Simulation summary

LiLaIn3Ga3 (P-4m2) by revPBE+D3(BJ) (remark: doubtful: it includes the strain energy of another functional's geometry) -> energy of mixing from LiLaIn6 and LiLaGa6 in the P4/mmm structure 21.79 meV/atom